Simulation summary

* CdPbSeTe [#160]: PET-OMat-S (machine-learned potential) compression modulus 45 GPa
* GaIn2As3 [#156]: PBEsol compression modulus 59 GPa
* Al2AsSb [#25]: PBEsol compression modulus 62 GPa
* Hf3PbBa2O9 [#123]: SevenNet-0 (machine-learned potential) compression modulus 164 GPa